DFT results

## amorphous Al2O3 with 7.2 OH/nm², reaction O-[C3H7Cl2Si]* + MoCl5 → O-MoCl4* + [C3H7Cl2Si]Cl at a full inhibitor layer of trichloro(propyl)silane (bound by Si(nPr)Cl3 + H* → SiC3H7Cl2* + HCl; 2.7 per nm²), 10 Pa gas pressure, 1.11 nm² cell
transition-state theory on optB88-vdW//r2SCAN+rVV10 results
remark: not checked against measurements; one patch of a glass that a learned potential made; the slab has a lower form; with estimated vibrations
log10 of the net rate per site in s⁻¹, ignoring competing reactions (250 °C): -9.2
log10 of the net rate per site in s⁻¹, ignoring competing reactions (400 °C): -7.6
log10 of the net rate per site in s⁻¹, ignoring competing reactions (550 °C): -6.6

## gas-phase ion-pair formation e⁻ + NEtMe2 → (CH3)2NCHCH3⁺ + H⁻ + e⁻, parent molecule: ethyldimethylamine
r2SCAN-D4//ωB97X-D3(BJ) results
remark: not checked against measurements
thermochemical threshold energy at 0 K: 8.19 eV

## native copper oxide modeled as Cu2O(100) with 5.6 bridging OH nm⁻², reaction O-H* + MoCl5 → O-MoCl4* + HCl at a full inhibitor layer of bis(dimethylamino)dimethylsilane (bound by SiMe2(NMe2)2 + H* → SiC4H12N* + C2H7N; 1.4 per nm²), lateral cell area: 1.43 nm²
optB88-vdW//r2SCAN+rVV10 results
remark: not checked against measurements; an unconfirmed saddle
transition-state energy (relative to the separated reactants): -1.06 eV
activation barrier (from the adsorbed state): 0.74 eV
shift of the transition-state energy by the inhibitor (inhibited less uninhibited surface, each at its best site): 0.66 eV

## [Mn(C2H3N3)(H2O)5]2+ (solvent: water), octahedral, sextet, ligand bound by 1 ring N, protonated at ring N; ligand, in any protonation state: 1,2,4-triazole
B3LYP-D4/C-PCM with no outer waters results
highest harmonic wavenumber: 3832 cm-1

## low-density amorphous structure of InGaZnO4 at 5.24 grams per cubic centimetre, In atom (neighbours O at 2.07, 2.13, 2.15, 2.16 and 2.21 Å; nearest metal Ga at 3.18 Å; 4.75 Å from the defect) at an O vacancy (charge +1; the missing O was bonded to 2 Ga and 1 Zn; nearest metals Ga at 1.8 Å, Ga at 1.8 Å, Zn at 2.1 Å, Zn at 2.9 Å and Zn at 3.6 Å)
HSE06 on r2SCAN geometries results
remark: a learned potential made the glass; the structure isn't a minimum in HSE06; this form is never the stable one in HSE06
net s spin on the atom (in its PAW sphere): 0.002 electrons
net p spin on the atom (in its PAW sphere): 0.001 electrons
net d spin on the atom (in its PAW sphere): 0.000 electrons

## Ti(cyclo[CCHCHCHCH])* → Ti* + cyclo[CCHCHCHCH]* on Al-terminated Al3Ti(110)
harmonic transition-state theory on rev-vdW-DF2 results
remark: this method missed its lab check on barriers
log10 of the forward rate constant in s⁻¹ (200 °C): -7.8
log10 of the forward rate constant in s⁻¹ (300 °C): -4.1
log10 of the forward rate constant in s⁻¹ (400 °C): -1.4
log10 of the backward rate constant in s⁻¹ (300 °C, per site at unit coverages): 11.4

## beta-Si3N4 in P63/m, vacancy of N next to a vacancy of Si, on the N site with 3 Si neighbours at a mean 1.73 Å, net spin 0 μB at charge -1 and 1 μB at charge -2, in a metastable form at charge -1
HISS results
remark: one charge is never the lowest (negative U); such values missed their lab check
relaxation energy (charge -1, from the geometry of charge -2): 0.99 eV
Huang Rhys factor (charge -1, from the geometry of charge -2): 14
effective phonon energy (charge -1, along the -1/-2 configuration coordinate): 62 meV
relaxation energy (charge -2, from the geometry of charge -1): 1.03 eV
Huang Rhys factor (charge -2, from the geometry of charge -1): 15
effective phonon energy (charge -2, along the -1/-2 configuration coordinate): 63 meV

## Mo1 Si2 in #139, W_Mo
optB86b-vdW on r2SCAN geometries results
remark: not checked against measurements; may not be converged with the cell's size
solution energy (against bulk W and bulk Mo): 0.44 eV

## α-cristobalite SiO2(101) with a single-silanol surface concentration of 4.9 × 10¹⁴ cm⁻², reaction O-H* + GeCl4 → O-GeCl3* + HCl (first ligand exchange), periodic cell with a 1.63 nm² cross section
transition-state theory on HSE06-D3(BJ)//r2SCAN+rVV10 results
remark: r2SCAN+rVV10 missed its lab check on barriers; a higher saddle may lie on the way
log10 of the rate constant of crossing the barrier in s⁻¹ (from the adsorbed state, 300 °C): 4.6
log10 of the rate constant of crossing the barrier in s⁻¹ (from the adsorbed state, 400 °C): 5.6

## solid Co(C8H12P)(C8H12) (C8H12P has SMILES Cc1[p-]c(C)c(C)c1C, C8H12 has SMILES CC1=C(C)C(C)=C1C), molecular solid, P21/c, 4 f.u. per primitive cell
rev-vdW-DF2 results
remark: this method missed its lab check on differences between like compounds; this functional's sublimation energies depend on the pseudopotentials
static sublimation energy (no vibrations): 111.0 kJ/mol
sublimation enthalpy at 298 K (estimated as the static energy minus 2RT): 106.1 kJ/mol
energy to separate the crystal into unrelaxed molecules: 113.2 kJ/mol
energy change of a free molecule on relaxing from its shape in the crystal: -2.1 kJ/mol

## an O vacancy in amorphous In2O3
r2SCAN meta-GGA results
remark: a learned potential made the glass; not checked against measurements; the RPA puts such levels lower in energy; leaves out sites that trap nothing; some of its traps are shallow in r2SCAN, and may ionise in a larger cell
standard deviation over sites of the transition level (+2/0): 0.31 eV
standard deviation over sites of the transition level (+2/0, after any downhill hop at each charge): 0.22 eV
standard deviation over sites of the transition level (+2/0, with both charges kept at one site): 0.30 eV

## gas-phase dissociation Si(nPr)(OMe)⁺ → Si(nPr) + OCH3⁺ (rearranged)
ωB97M-V//ωB97X-D3(BJ) results
remark: not checked against measurements
dissociation energy at 0 K: 4.23 eV